{"compound": "triclinic Ca2Zn2Bi3", "space_group": "P-1, #2", "system": "neutral Bi interstitial (Bi_i), 28-atom supercell, elemental reference states", "method": "r²SCAN", "formation enthalpy [eV]": 1.87}
{"compound": "tetragonal Ga2Te5 (digallium pentatelluride)", "space_group": "I4/m, #87", "method": "LDA", "formation energy per atom [eV atom⁻¹]": -0.22}
{"compound": "Co2FeSi", "space_group": "Fm-3m", "system": "Mn substituting for Co, 1 in 16", "method": "r²SCAN", "unit-cell parameter a [Å]": 5.593, "doped-site bond distance d_avg, averaged over the 8 nearest neighbours [Å]": 2.410, "change in average atomic volume [%]": -0.352}
{"compound": "orthorhombic CoNiAs", "space_group": "Pnma, #62", "system": "neutral Ni-on-As antisite defect (Ni_As), 24-atom supercell, elemental reference states", "method": "MACE-MPA-0 (machine-learned potential)", "formation enthalpy [eV]": 1.83}
{"compound": "orthorhombic IrIn2O6", "space_group": "Pnnm, #58", "system": "neutral F interstitial defect (F_i), 36-atom supercell, elemental reference states", "method": "r²SCAN", "formation enthalpy [eV]": -0.61}
{"compound": "rhombohedral Sr4IrO6", "space_group": "R-3c, #167", "system": "P substitutional on O (P_O), 1 out of 24", "method": "GGA-PBEsol", "net spin magnetization integrated over the cell [Bohr magnetons]": 1, "largest local magnetic moment (spin contribution) [Bohr magnetons]": 0.342}
{"compound": "CsCl-type GdCu", "method": "GGA-PBEsol", "magnetic moment per atom [μ_B/atom]": 3.59}
{"compound": "rock-salt zirconium nitride(001) surface", "system": "9.1 Å thick layer", "method": "AM05", "work function [eV]": 1.90, "expt.": "ZrN (Fm-3m): work function 3.9 eV"}
{"compound": "Fe5Al6", "space_group": "Immm", "method": "PBEsol+DMFT", "max. long-lived d moment (PM state) [Bohr magnetons]": 1.613, "max. instantaneous d moment [Bohr magnetons]": 2.123, "mass enhancement m*/m": 2.614}
{"compound": "monoclinic SrWO4 (strontium tungstate)", "space_group": "C2/c, #15", "system": "Pt substitutional on W (Pt_W), 1 out of 4", "method": "AM05", "remark": "doubtful: it includes the strain energy of another functional's geometry", "substitutional energy [eV]": 10.40}
{"compound": "triclinic Ca4TiN4", "space_group": "P-1, #2", "system": "P substitutional on N (P_N) (site 2 of 4), 1 out of 16", "method": "PBEsol+DMFT", "max. long-lived d moment (PM state) [Bohr magnetons]": 0.071, "max. instantaneous d moment [Bohr magnetons]": 1.423}
{"compound": "PdCrO4", "space_group": "I41md", "system": "(110) surface, 8.9 Å film", "method": "HISS", "remark": "doubtful: it includes the strain energy of another functional's geometry", "γ_surf [J m⁻²]": 1.39}